Q: What does LDA on r2SCAN+rVV10 geometries give for a shorted capacitor of wurtzite Al0.67Sc0.33N (0001) on Ti-ended TiN(111) and under W(110) (8 cation planes thick, ordered alloy with zigzag chains of the rarer cation, rock-salt TiN and bcc W strained to fit the film, abrupt single-domain model, polarized toward the top interface) (remark: not checked against measurements; the bottom electrode is strained by up to 5.6%)?
A: The out-of-plane electric field in the film (negative when opposite to the polarization) is 3.9 MV/cm.

Q: What does PBEsol on r2SCAN+rVV10 geometries give for a zero-bias MIM junction of FE HfO2(001) (Pca2_1) with W(110) on both sides (monodomain film of 8 cation layers, body-centered cubic tungsten strained to match it, abrupt interfaces, cubic fluorite as the nonpolar reference) (remark: not checked against measurements)?
A: The out-of-plane electric field in the film (negative when opposite to the polarization) is 2.6 MV/cm.